PBEsol ΔSCF on r2SCAN+rVV10 geometries predicts that a Cl atom (bonded to Zn, and to Cu of the surface; one of 2 alike) of intact adsorbed ZnCl2 on bare Cu(111) (coverage 1.14 per nm²) (remark: its lab check passed, but had no case like this; at best metastable, as a reacted form is lower) has a binding energy of the Cl 2p3/2 photoemission line (zero at the Fermi level, calibrated using one measured line) of 198.02 eV.